DFT results

r²SCAN+rVV10 predicts that AcC2 in I4/mmm, #139 has a theoretical density of 7.39 g cm⁻³, an energy above the lowest-energy combination of other phases of 11 meV atom⁻¹, an energy of cohesion of 6.68 eV per atom and a density of states at the Fermi level of 0.32 per eV per atom.
DFT-r2SCAN predicts that Ni9Gd2La in R-3m, #166 has a current spin polarisation (positive for majority spin) of -11 %, a lowest intraband plasma frequency over all polarization directions of 2.48 eV, a largest plasma energy ħω_p along any direction of 2.51 eV, a ρλ figure of merit of 19.9 10⁻¹⁶ Ω m², a ρ0λ along the optimal transport axis of 19.6 10⁻¹⁶ Ω m² and a resistivity × electron MFP, worst axis of 20.1 10⁻¹⁶ Ω m².
DFT-r2SCAN gives Ga11CrNb18 in C2, #5 a computed band gap of 0.00 eV.
DFT-r2SCAN gives Ga8CoSc2 in P4/mmm, #123 a theoretical density of 6.59 g cm⁻³, an energy above the lowest-energy combination of other phases of -3 meV atom⁻¹, an energy of cohesion of 3.69 eV per atom and a density of states at the Fermi level of 0.33 per eV per atom.
the study of a defect (r²SCAN, against HSE06's band edges) gives a bromine interstitial defect (Br(i)) in Sc2Se3 in Fddd, #70 an E_f(defect) at EF = (EV + EC)/2 for the most favorable chemical potentials of 2.57 eV and an interstitial formation energy at mid-gap (elemental reference) of 1.49 eV.
DD-RSH-CAM predicts that DyBiSe3 in Pnma (remark: 4f levels left out) has a computed band gap of 1.81 eV.
DFT-r2SCAN predicts that Th3P2Te in P63/mmc, #194 has a G of 43 GPa and a Young's modulus of 113 GPa.
band alignment in G0W0 (on r²SCAN's bands) gives the (101) surface of Ag(C5H5N)(SCN) in P212121 (remark: about 1.2 eV less on a face of like energy) a G₀W₀ ionisation potential (IP) of 6.50 eV and a depth of the G0W0 conduction band minimum below the vacuum level at the most stable surface of 1.79 eV.
DFT-r2SCAN predicts that MnCu4Te4 in C2/m, #12 has a formation energy per atom of -0.16 eV per atom.
DFT-r2SCAN gives BeHf4N2 in Cmcm, #63 a cell volume per atom of 14.2 Å³/atom.
DFT-r2SCAN gives the In2CdBr4 (101) surface in Pbam, #55 a surface energy σ of 0.13 J m-2.
DFT-r2SCAN predicts that the (111) surface of TaW in Fd-3m has a WF of 3.77 eV.
DFT-r2SCAN predicts that the (131) surface of CoTh3Te2 in C2/m (no spin) has a WF of 3.17 eV.
DFT-r2SCAN gives InNi2Er2 in P4/mbm, #127 a bulk modulus K of 94 GPa.
r²SCAN+U gives Mn3Ni2O8 in P63mc, #186 (remark: the magnetic order is undecided) a magnetic moment per atom of 0.00 μ_B/atom.
r²SCAN+rVV10 predicts that Li3Tm4Te8 in P-3m1 (remark: 4f levels left out) has a computed band gap of 0.00 eV.